Calculated properties

2H-molybdenum diselenide, calcium dopant on a molybdenum site (Ca$_\text{Mo}$)
functional: r²SCAN+rVV10 with HSE06 band edges
zero phonon line (hole capture at charge -2): 0.89 eV
relaxation energy (hole capture at charge -2): 0.04 eV
emission width at 300 K (hole capture at charge -2): 0.11 eV

Si2Cl6 adsorbed on Si-terminated NbSi2(10-12) precovered with 6.5 CH3 per nm², 1.53 nm² cell
functional: rev-vdW-DF2
remark: this method missed its lab check on clean surfaces; the surface itself rearranges; may include a further rebuilding of the surface
adsorption energy (negative if bound): -0.49 eV
change in adsorption energy from the clean surface (positive if weaker): 0.03 eV

amorphous 5:1:6 indium-gallium-zinc oxide, O atom (bonded to 2 In, 1 Ga and 1 Zn; 3.04 Å from the defect) at interstitial H (charge -1; as a hydroxyl; nearest metals Zn at 2.5 Å, Zn at 2.6 Å, Ga at 2.6 Å, Zn at 2.7 Å and Zn at 3.0 Å)
functional: r2SCAN meta-GGA
remark: such values missed their lab check; a learned potential made the glass; it may ionize in a larger cell; metals trap two of the electrons, and in HSE06 such forms are almost never as stable as charge +1; includes a lasting rearrangement of the glass
quadrupole coupling C_Q of ¹⁷O: 2.62 MHz
field-gradient asymmetry η: 0.53

amorphous In-Zn oxide (In:Zn = 1:5), In atom (bonded to 5 O; 2.79 Å from the defect) at interstitial H (charge -1; as H on metal; nearest metals In at 1.8 Å, Zn at 2.7 Å, In at 2.8 Å, Zn at 2.9 Å and Zn at 2.9 Å)
functional: LAK on r²SCAN geometries
remark: such values missed their lab check, which had only other elements; a learned potential made the glass; usually not the lowest form at this charge; includes a lasting rearrangement of the glass
quadrupole coupling C_Q of ¹¹⁵In: -157 MHz

reaction Rh(MeCp)* + O* → Rh(cyclo[C(CH2)CHCHCHCH])* + OH* on Rh(111)
functional: harmonic transition-state theory on RPBE//rev-vdW-DF2
remark: an adsorbate's ring lies on the surface, and has nearly left its metal; the barrier may be too low, as DFT didn't follow the whole path
log10 of the backward rate constant in s⁻¹ (300 °C, per site at unit coverages): 11.5

InAl3As4 (P-43m), Zr on In's site, an ordered alloy, in the growth that favours it most, with chemical potentials relative to the elements of -1.89 eV for Zr and 0 eV for In
functional: r²SCAN with HSE06 band edges + a polaron self-interaction correction
remark: not checked against measurements
formation energy with Fermi level at valence band top (charge 0): 2.47 eV

beta-Si3N4 (P63/m), P on Si's site next to P on Si's site, net spin 0 μB at charge +2 and 1 μB at charge +1
functional: DD-r²SCAN
remark: one charge is never the lowest (negative U); the pair isn't bound at some charges; such values missed their lab check
relaxation energy (charge +2, from the geometry of charge +1): 2.23 eV
Huang Rhys factor (charge +2, from the geometry of charge +1): 32
effective phonon energy (charge +2, along the +2/+1 configuration coordinate): 66 meV
relaxation energy (charge +1, from the geometry of charge +2): 1.30 eV
Huang Rhys factor (charge +1, from the geometry of charge +2): 24
effective phonon energy (charge +1, along the +2/+1 configuration coordinate): 50 meV

gaseous Ta(NH2)2, name: diamidotantalum
functional: G0W0@ωB97X-D3(BJ)//ωB97X-D3(BJ)
remark: not checked against measurements
binding energy of occupied level 7 (counted from the highest, with levels of like energy grouped): 14.2 eV
binding energy of occupied level 8 (counted from the highest, with levels of like energy grouped): 16.7 eV
binding energy of occupied level 9 (counted from the highest, with levels of like energy grouped): 26.1 eV

H-covered In$_{0.5}$Ga$_{0.5}$P(001) 2×2 surface, band of the Zn-C stretch of CH3 bonded to Zn (one mode per cell) at the reacting site after the step Zn(CH3)2(g) + H* → ZnCH3* + CH4(g) (at a surface P atom; with one H on each dimer), 1.3 nm² supercell
functional: DFT (PBEsol)
remark: the product may have lower forms
mean length of the stretching bonds: 1.910 Å

amorphous gallium zinc oxide with an atomic Ga:Zn ratio of 2:1, Ga atom (bonded to 4 O; to 5 O without the defect; 2.50 Å from the defect) at an O vacancy with one H 2.3 Å away (charge -1; as H on metal; the missing O was bonded to 2 Ga and 1 Zn; the metals nearest to the vacant site are Zn at 1.2 Å, Ga at 1.7 Å, Ga at 2.5 Å, Ga at 3.0 Å and Ga at 3.1 Å)
functional: LAK on r²SCAN geometries
remark: such values missed their lab check; a learned potential made the glass; metals trap two of the electrons
quadrupole coupling C_Q of ⁷¹Ga: 8.8 MHz

gaseous GeBrI, name: bromoiodogermylene
functional: binary-encounter-Bethe (BEB) theory on G0W0 levels//ωB97X-D3(BJ)
remark: not checked against measurements
electron-impact ionization rate coefficient (Maxwellian electrons, kT = 2 eV): 7.4e-16 m³/s
electron-impact ionization rate coefficient (Maxwellian electrons, kT = 3 eV): 5.3e-15 m³/s
electron-impact ionization rate coefficient (Maxwellian electrons, kT = 5 eV): 3e-14 m³/s
electron-impact ionization rate coefficient (Maxwellian electrons, kT = 10 eV): 1.3e-13 m³/s

single W adatom on Cu(111) with Pt in a quarter of its top layer
functional: RPBE
remark: not checked against measurements; the adatom is metastable, as it's lower once it enters or rearranges the surface; the added element's arrangement is assumed
hopping diffusion barrier in the easiest direction: 0.284 eV
barrier for exchange with a surface atom: 0.689 eV

amorphous indium gallium oxide with an atomic In:Ga ratio of 1:5, O atom (neighbours Ga at 1.80 Å (which has 4 O), Ga at 1.98 Å (5 O), In at 2.19 Å (4 O); 2.37 Å from the defect) at an O vacancy with one H 2.8 Å away (charge 0; as H on metal; the missing O was bonded to 1 In and 2 Ga; the metals nearest to the vacant site are Ga at 2.1 Å, In at 2.2 Å, Ga at 2.6 Å, In at 2.8 Å and Ga at 3.2 Å)
functional: HSE06 on r²SCAN geometries
remark: not checked against measurements; a learned potential made the glass; this form is never the stable one in HSE06
isotropic ¹⁷O hyperfine coupling: -37.5 MHz
principal ¹⁷O hyperfine value (smallest in size): -25.1 MHz
principal ¹⁷O hyperfine value (middle in size): -25.2 MHz
principal ¹⁷O hyperfine value (largest in size): -62.2 MHz

C substituting for O, with H added, near the a-HfO$_{2}$/a-InGaZnO$_{4}$ interface, 1.0 Å deep in a-InGaZnO$_{4}$, measured from interface 2
functional: HISS
remark: one site in one model; includes a wider rearrangement of the stack; the passivant doesn't stay bonded at the defect; an unsure charge correction; not checked against measurements
binding energy (positive if bound) relative to a free H atom (charge +6 before and after): 0.80 eV
binding energy (positive if bound) relative to a free H atom (charge +5 before and after): 3.57 eV
binding energy (positive if bound) relative to a free H atom (Fermi level at the VBM of amorphous InGaZnO4): 5.34 eV
binding energy (positive if bound) relative to a free H atom (Fermi level at mid-gap of amorphous InGaZnO4): 3.56 eV

bare bixbyite Y2O3(111), O atom (bonded to C, and to Y of the surface) of intact adsorbed HCOOH, coverage 0.52 per nm²
functional: HSE06 ΔSCF on r²SCAN+rVV10 geometries
remark: its lab check passed, but had no case like this; at best metastable, as a reacted form is lower
core-level O 1s binding energy (from the vacuum level of the adsorbate-free surface, calibrated to one measured line): 535.31 eV
core-level O 1s binding-energy shift (relative to the substrate's own line): 1.56 eV

short-circuited TiN(110)/Hf$_{0.5}$Zr$_{0.5}$O$_{2}$(001)/TiN(110) capacitor with a ferroelectric Pca2_1 film, NaCl-type TiN strained onto a cation-ordered film of 8 cation planes, sharp-interface monodomain model, polarization relative to the cubic CaF₂-type structure
functional: r²SCAN+rVV10
remark: not checked against measurements
out-of-plane electric field in the film (negative if it opposes the polarization): -7.9 MV/cm